Computed values

| Formula | Space group | Case | Functional | Result |
|---|---|---|---|---|
| Hf2CaSnO6 | Amm2, No. 38 | on the lattice of SnSrHf2O6 | r²SCAN | avg. NN distance rNN 2.065 Å; average distance from the Ca site to its 5 nearest neighbors 2.509 Å |
| 4H-Si | - | +3% biaxial strain in the (11-20) plane, other dimensions held | GGA-PBEsol | avg. NN distance rNN 2.388 Å; shortest bond length from Si to its first coordination sphere 2.388 Å; longest Si–X distance (X = first-shell neighbor) 2.434 Å |